[PET-OMat-S (machine-learned potential)] Mn2STe (P3m1) (remark: not the ground state): V/N = 27 Å3/atom
[EAM (force field)] Ni2Al (P-3m1, trigonal), ε_[11-20] = +1.5%, uniaxial: V/N = 11 Å3/atom
[PBE] Sr2SeSO2 (Cc, monoclinic): calculated minimum vertical band gap = 1.209 eV
[r2SCAN] HfZr3S8 (R-3m) (remark: doubtful: the gap is so narrow that the bands may be inverted): conduction-band effective mass = 0.58 m_e
[PBEsol] Sn2Bi2Te5 (Cm, monoclinic): mass per unit volume = 7.099 g/cm^3, mean nearest-neighbour (NN) spacing = 3.017 Å, unit cell dimension a = 13.90 Å, cell length b = 6.260 Å, unit cell dimension c = 9.829 Å, lattice angle β of the conventional cell = 135.0 degrees
[LDA] SnSi2CO8 (C2, monoclinic): V/N = 11 Å3/atom
[PBEsol] CaCu5-type LaCu5 (P6/mmm): mass per unit volume = 8.380 g/cm^3, mean nearest-neighbour (NN) spacing = 2.571 Å, unit cell dimension a = 5.083 Å, unit cell dimension c = 4.043 Å, mean radius of the first coordination shell around the copper site = 2.513 Å; vs experiment: a = 5.18, c = 4.13 Å (D2d)
[PBEsol] Mg2Zn3O5 (Imm2), +1% biaxial strain in the (010) plane: V/N = 12 Å3/atom